Computed values

[r2SCAN meta-GGA] NbWMo2Se8 [Pmm2], Sb substituting for Se (site 1 of 4), 1 in 16: electronic DOS in a window of about ±0.4 eV centered on the Fermi energy = 0.270 states/eV per atom
[DFT (PBE)] La3Al11 [C2/m], neutral vacancy on the aluminum sublattice (VAl) (12-fold site), calculated in a cell of 28 atoms: electronic DOS in a window of about ±0.4 eV centered on the Fermi energy = 0.352 states/eV per atom
[r2SCAN meta-GGA] Heusler MnNi2Sb [Fm-3m]: electronic DOS in a window of about ±0.4 eV centered on the Fermi energy = 0.477 states/eV per atom, spin polarization near E_F = -12.07 %, largest local spin magnetic moment μ_spin = 3.809 Bohr magnetons
[DFT-LDA] NiCuSb2 [P-3m1]: electronic DOS in a window of about ±0.4 eV centered on the Fermi energy = 0.393 states/eV per atom
[DFT (PBE)] ordered Hf0.5Zr0.5Se1.5Te0.5 [Pm], zirconium-site indium (InZr), 1-in-4 replacement (remark: doubtful): electronic DOS in a window of about ±0.4 eV centered on the Fermi energy = 0.186 states/eV per atom
[DFT (PBEsol)] Li4Ag2ZnGe [R3m], Ga substituting for Ge, 1 in 4: electronic DOS in a window of about ±0.4 eV centered on the Fermi energy = 0.267 states/eV per atom
[SCAN] CoNiSi4 [R-3m], Ga substituting for Co, 1 in 4: electronic DOS in a window of about ±0.4 eV centered on the Fermi energy = 0.254 states/eV per atom
[DFT (PBEsol)] Na4MgAu [I422], Cd substituting for Mg, 1 in 4: electronic DOS in a window of about ±0.4 eV centered on the Fermi energy = 0.381 states/eV per atom
[PW91] modified-fluorite RuO2, oxygen-site chlorine (ClO), 1-in-16 replacement (remark: doubtful: the average over energy may be far from the value at the Fermi level itself, and can even change the other way): electronic DOS in a window of about ±0.4 eV centered on the Fermi energy = 0.497 states/eV per atom
[LAK] ordered In1.5Al0.5NP [Cmm2], indium-site mercury (HgIn) (site 2 of 2), 16.7% Hg substitution: electronic DOS in a window of about ±0.4 eV centered on the Fermi energy = 0.140 states/eV per atom
[TPSS] Pt2Pd4Si3 [Amm2], silicon-site antimony (SbSi) (next to 5 Pd and 4 Pt), 8.33% Sb substitution: electronic DOS in a window of about ±0.4 eV centered on the Fermi energy = 0.191 states/eV per atom
[DFT (PBE)] Co3NiSi8 [Pmmm], cobalt-site platinum (PtCo) (site 2 of 2), 1-in-6 replacement: electronic DOS in a window of about ±0.4 eV centered on the Fermi energy = 0.229 states/eV per atom
[DFT-LDA] TiS [P63/mmc], W substituting for Ti, 1 in 18: electronic DOS in a window of about ±0.4 eV centered on the Fermi energy = 0.548 states/eV per atom
[DFT-LDA] cubic Laves phase ZrV2, zirconium-site tantalum (Ta_Zr), 1-in-8 replacement: electronic DOS in a window of about ±0.4 eV centered on the Fermi energy = 1.765 states/eV per atom
[DFT (PBE)] Cd2Be3S4Te [Cm], sulfur-site arsenic (AsS) (site 1 of 4), 1-in-12 replacement: electronic DOS in a window of about ±0.4 eV centered on the Fermi energy = 0.098 states/eV per atom
[DFT (PBEsol)] NbMoN2 [P3m1], nitrogen-site selenium (SeN) (site 2 of 4), 6.25% Se substitution: electronic DOS in a window of about ±0.4 eV centered on the Fermi energy = 0.352 states/eV per atom
[DFT (PBE)] ordered Cs0.5Rb0.5 [P4/mmm], neutral vacancy on the rubidium sublattice (VRb), calculated in a cell of 32 atoms: electronic DOS in a window of about ±0.4 eV centered on the Fermi energy = 1.031 states/eV per atom
[DFT-LDA] Ba2LiOsO6 [Fm-3m] (remark: doubtful): electronic DOS in a window of about ±0.4 eV centered on the Fermi energy = 0.371 states/eV per atom
[DFT-LDA] Ge5C [P3m1], neutral helium interstitial defect (He_i), calculated in a cell of 24 atoms: electronic DOS in a window of about ±0.4 eV centered on the Fermi energy = 0.114 states/eV per atom
[RPBE] TaCo2Al [P4/mmm]: electronic DOS in a window of about ±0.4 eV centered on the Fermi energy = 0.721 states/eV per atom
[r2SCAN+rVV10] fluorite-type CoSi2 [Fm-3m]: electronic DOS in a window of about ±0.4 eV centered on the Fermi energy = 0.340 states/eV per atom
[DFT (PBEsol)] ordered ThSi0.5Ge0.5 [Pmc21], neutral vacancy on the thorium sublattice (VTh) (next to 4 Ge and 3 Si), calculated in a cell of 32 atoms: electronic DOS in a window of about ±0.4 eV centered on the Fermi energy = 0.737 states/eV per atom
[AM05] cubic Laves phase LaRu2, ruthenium-site copper (CuRu), 1-in-16 replacement: electronic DOS in a window of about ±0.4 eV centered on the Fermi energy = 1.306 states/eV per atom
[DFT (PBEsol)] YNi2Si2 [I4/mmm]: electronic DOS in a window of about ±0.4 eV centered on the Fermi energy = 0.600 states/eV per atom
[r2SCAN meta-GGA] ordered PtPdGe0.5Sn0.5 [Pmmm], palladium-site indium (InPd), 12.5% In substitution: electronic DOS in a window of about ±0.4 eV centered on the Fermi energy = 0.304 states/eV per atom
[vdW-DF-cx] ScTaPt2Ga2 [Pmc21], neutral vacancy on the platinum sublattice (VPt) (4-fold site), calculated in a cell of 24 atoms: electronic DOS in a window of about ±0.4 eV centered on the Fermi energy = 0.576 states/eV per atom
[DFT (PBE)] HfTi2N3 [P2/m], neutral vacancy on the nitrogen sublattice (VN) (site 3 of 4), calculated in a cell of 24 atoms: electronic DOS in a window of about ±0.4 eV centered on the Fermi energy = 0.416 states/eV per atom
[DFT-LDA] Sn2GeSi [R3m], Sb substituting for Ge, 25% Sb: electronic DOS in a window of about ±0.4 eV centered on the Fermi energy = 0.252 states/eV per atom
[DFT (PBEsol)] ordered GaAs0.5Sb0.5 [P3m1]: electronic DOS in a window of about ±0.4 eV centered on the Fermi energy = 0.058 states/eV per atom
[DFT (PBE)] ordered Zr0.5Ti0.5Si2 [Amm2]: electronic DOS in a window of about ±0.4 eV centered on the Fermi energy = 0.268 states/eV per atom
[r2SCAN+rVV10] SnGeSe4 [P-3m1], Ga substituting for Sn, 1 in 4: electronic DOS in a window of about ±0.4 eV centered on the Fermi energy = 0.404 states/eV per atom
[DFT (PBEsol)] BaMg2Pb2 [P4/nmm] (remark: doubtful): electronic DOS in a window of about ±0.4 eV centered on the Fermi energy = 0.257 states/eV per atom